r²SCAN gives the (311) surface of NiSi2 (Fm-3m) (9.8 Å film) a calculated band-gap energy of 0.0 eV.
HLE17 predicts that the (010) surface of calcium gold bismuth selenide CaAuBiSe3 (P21/m, no. 11) (film thickness 6.0 Å) has a calculated band-gap energy of 2.1 eV.
HSE06 predicts that intermetallic Cu7In6 (R-3m, no. 166) has a calculated band-gap energy of 0.0 eV.
r²SCAN gives intermetallic Ti5In4Ga (110) (P4/mmm, no. 123) (film thickness 4.1 Å) a calculated band-gap energy of 0.0 eV.
HSE06 predicts that intermetallic LaAuGaAl2 (100) (Imm2, no. 44) (film thickness 4.3 Å) has a calculated band-gap energy of 0.0 eV.
HISS predicts that the (110) surface of francium nickel sulfide Fr2Ni3S4 (Fmmm, no. 69) (film thickness 10.1 Å) has a calculated band-gap energy of 1.0 eV.
HSE06 predicts that the (001) surface of yttrium gallium fluoride YGaF6 (Fm-3m, no. 225) (film thickness 8.1 Å) has a calculated band-gap energy of 7.5 eV.
HSE06 gives the (010) surface of Sr2MgPt2Sn3 (Cm) (4.4 Å film) a calculated band-gap energy of 0.0 eV.